Calculated properties

ZnCa2Si3 [Fmmm], (010) facet, ZnSi3 termination above 2 Ca | r2SCAN meta-GGA | electron work function 4.84 eV
G-phase Al12Mn, dilute Te dopant | r2SCAN meta-GGA (remark: it replaces Al) | enthalpy of solution at saturation 2.25 eV | misfit volume ΔV 13.1 Å³ per solute atom
anatase TiO2 [I41/amd], Ga on Ti's site, in the growth that favours it most | r²SCAN with HSE06 band edges | formation energy with the Fermi level at midgap 1.01 eV
Ru3Ti2As2 [R3m], Sn-for-As substitution, Wyckoff site 3a, x = 0, y = 0, z = 0.25 | r²SCAN with HSE06 band edges | (0/-) charge transition level above the VBM 0.00 eV | (0/-) charge transition level below the CBM 0.89 eV